First-principles data

## Ce2GaSb4As in I4mm, -1.2% biaxial strain in the (001) plane
r2SCAN meta-GGA results
strain perpendicular to the (001) plane: 1.637 %

## PbFeO2 in P4/mmm
PET-OMat-S (machine-learned potential) results
lowest optical phonon frequency at Γ (imaginary shown as negative): -246.7 cm-1